Computed values

DFT (PBEsol) predicts that Nb$_{2}$C [Pnma] has a length of lattice vector a of 10.85 Å, a b of 3.068 Å, a lattice parameter c of 4.941 Å, a calculated density of 7.986 g/cm3, an average nearest-neighbor distance ⟨d$_{NN}$⟩ of 2.163 Å and a separation of the closest pair of atoms of 2.163 Å. Measurements on Nb2C (Mo2C type, hexagonal, P63/mmc) find a density of 7.85 g/cm³ (calculated from the lattice).